First-principles data

At the r2SCAN meta-GGA level, a rhombohedral Er3Mn2Co7(02-21) slab in R-3m shows a specific surface energy of 1.91 J m-2. According to r²SCAN+rVV10, a monoclinic CoNbTe2(100) slab in P21/c has a specific surface energy of 0.21 J m-2. According to r2SCAN meta-GGA, a monoclinic Ba5ScO6(021) slab in C2/m has a specific surface energy of 0.42 J m-2. At the r2SCAN meta-GGA level, the (11-3) surface of PbW2O8 in P2/c shows a specific surface energy of 0.61 J m-2. At the r2SCAN meta-GGA level, a triclinic Mg4Al3Ru(HPO4)4(PO4)4·8H2O(01-1) slab in P1 (remark: may be polar) shows a specific surface energy of 0.78 J m-2. According to r2SCAN meta-GGA, a hexagonal HfRhGa(11-20) slab in P-62m has a specific surface energy of 2.05 J m-2. At the r²SCAN+rVV10 level, the (010) surface of β-Ga2Se3 in Cc shows a specific surface energy of 0.51 J m-2. At the r2SCAN meta-GGA level, a tetragonal CoIr3(112) slab in I4/mmm shows a specific surface energy of 2.40 J m-2.